With HSE, we obtain for Sr2CuInO3S (space group #129) a heat of formation of -1.91 eV per atom.

With r2SCAN+U, we obtain for KTiF3 (space group #12) a heat of formation of -3.22 eV per atom.

Calculations on Co8FeS8 (space group #225) with r²SCAN yield a heat of formation of -0.42 eV per atom.

Calculations on RbV2HTe2 (space group P4/mmm) with r²SCAN yield a heat of formation of -0.76 eV per atom.

Calculations on Cs5SbS4 (space group #1) with r2SCAN+rVV10 yield a heat of formation of -1.13 eV per atom.

In experiments on NaF (NaCl type, Fm-3m), the formation enthalpy is -136 kcal/mol (298 K). With HSE, we obtain for NaF (sodium fluoride) (space group #194) a heat of formation of -2.80 eV per atom.

With GGA-PBE, we obtain for AgSeS3 (space group C2) a heat of formation of 0.04 eV per atom.

Calculations on BaPbF4 (space group #129) with rev-vdW-DF2 yield a heat of formation of -3.19 eV per atom.

Calculations on KGdPt4 (space group #216) with r²SCAN yield a heat of formation of -0.74 eV per atom.

With r2SCAN+U, we obtain for Ba2FeOsO6 (space group Fm-3m) a heat of formation of -2.28 eV per atom.

With r²SCAN, we obtain for AlNbWO7 (space group R3) a heat of formation of -2.73 eV per atom.

Calculations on TaMnCo2As2 (space group I-42d) with GGA-PBE yield a heat of formation of -0.31 eV per atom.

Calculations on TaSe3 (tantalum triselenide) (space group #11) with r2SCAN+rVV10 yield a heat of formation of -0.76 eV per atom.

With r2SCAN+rVV10, we obtain for In2ZrBr6 (space group #87) a heat of formation of -1.24 eV per atom.

Calculations on Nb2NiOs5 (space group #59) with r²SCAN yield a heat of formation of -0.07 eV per atom.

With r²SCAN, we obtain for HfMnPd2 (space group #139) a heat of formation of -0.59 eV per atom.

Calculations on Ca2PCl (space group #166) with r2SCAN+rVV10 yield a heat of formation of -1.96 eV per atom.

Calculations on BiMg4AlTe4 (space group #160) with r²SCAN yield a heat of formation of -0.83 eV per atom.

Calculations on Fe4GeN5 (space group #82) with r²SCAN yield a heat of formation of -0.13 eV per atom.

Calculations on HfZrO4 (hafnium zirconate) (space group #4) with HSE yield a heat of formation of -3.60 eV per atom.

Calculations on LuB6 (lutetium hexaboride) (space group #221) with r²SCAN yield a heat of formation of -0.34 eV per atom.

Calculations on NbSiBr7Cl (space group #12) with r2SCAN+D4 yield a heat of formation of -1.03 eV per atom.

With GGA-PBE, we obtain for PbSiF6 (lead silicofluoride) (space group #216) a heat of formation of -2.86 eV per atom.

Calculations on Lu2NpSc2Pt5 (space group #11) with r²SCAN yield a heat of formation of -1.28 eV per atom.